Calculated properties

Crystal	Space group	System	Functional	Remark	Result
alpha-cristobalite SiO2	-	+2% strain applied along the [110] axis	non-SCC DFTB (tight binding)	-	E_strain 1.062 meV/atom; axial stress under uniaxial loading (tensile positive) 1.290 GPa
MoPb2	P6422	-1.5% uniaxial strain along [1-100]	EAM (force field)	-	E_strain 1.575 meV/atom; axial stress under uniaxial loading (tensile positive) -1.346 GPa
hcp La	-	biaxially strained by +1.6% in the (0001) plane	DFT (r2SCAN)	doubtful	E_strain 3.482 meV/atom
marcasite FeS2	-	+2% biaxial (001) strain at constant perpendicular cell length	DFT (r2SCAN)	-	E_strain 12.40 meV/atom; mean biaxial stress (tension positive) 7.255 GPa
SnSi7	No. 215	+1% biaxial (001) strain at constant perpendicular cell length	PET-OMAD-S (machine-learned potential)	-	E_strain 2.374 meV/atom; mean biaxial stress (tension positive) 1.717 GPa
hcp Ru	P63/mmc	+2.25% biaxial strain in the (10-10) plane	PET-OMAD-S (machine-learned potential)	-	E_strain 26.59 meV/atom; mean biaxial stress (tension positive) 13.77 GPa
Ge3Si	P63mc	-0.8% biaxial strain in the (0001) plane	Tersoff (force field)	-	E_strain 1.717 meV/atom; mean biaxial stress (tension positive) -1.585 GPa
GeSn2N4	No. 11	biaxially strained by +3% in the (001) plane	PET-OMat-S (machine-learned potential)	-	E_strain 16.27 meV/atom; mean biaxial stress (tension positive) 5.432 GPa